First-principles data

| Formula | Space group | Functional | Remark | E_f [eV atom⁻¹] |
|---|---|---|---|---|
| CaZn4Se5 | I-4m2 | optB88-vdW | doubtful: it includes the strain energy of another functional's geometry | -0.90 |
| hexagonal MoRuGe | P-6m2, No. 187 | RPA@r2SCAN | - | -0.16 |